DFT-r2SCAN gives Fe3AlInSi3 [#2] a mean atomic volume of 12.8 Å³ per atom. r²SCAN+rVV10 gives an atomically thin sheet of 2H-cadmium iodide [#164] (3-layer-thick film) a conduction band minimum below the vacuum level of 3.82 eV. DFT-PBEsol gives CuGa2Te4(101) surface [#121] (15.5 Å slab) a WF of 5.05 eV. PET-OMAD-S (machine-learned potential) gives YAgSnTe3 [#11] (remark: without LO-TO splitting) an ω_max(Γ) of 163 cm-1. r²SCAN+D3(BJ)+SOC gives Ta3B4 [#71] a density of states N(E) averaged over approximately E_F ± 0.4 eV of 0.261 states/eV per atom. r²SCAN0 gives the N_O defect in Rb2PuO2Cl4 [#12] (dopant: N, 25%) (remark: doubtful) a calculated widest band gap in the vicinity of the Fermi level of 3.075 eV. MACE-MPA-0 (machine-learned potential) predicts that the Te_Bi defect in Y4Sb3Bi [#221] (1 of 4 replaced) has a substitutional energy of -1.34 eV. DFT-HSE06 predicts that Ti3VCN3(11-20) surface [#160] (5.9 Å slab) has a WF of 3.54 eV. DFT-r2SCAN gives the Zr_Sn× defect in Zr6RuSn2 [#189] (27-site supercell) an average nearest-neighbor outward relaxation at the defect site of 0.051 Å and a largest displacement magnitude among host-lattice atoms of 0.144 Å. DFT-HSE06 gives a neutral La vacancy in LaFe2 [Fd-3m] (24-atom cell) (remark: doubtful) a net magnetic moment of the simulation cell (spin only) of 33.7 μ_B. DFT-HSE06 gives a sheet of NbAsSe5 a density of states N(E) averaged over approximately E_F ± 0.4 eV of 0.289 states/eV per atom. DFT-PBEsol gives Co6Ga4SnGe3 [C2] (remark: doubtful: it relaxed to a cell whose proportions differ from the given one's by over 8%) a ΔE_f of -0.23 eV/atom.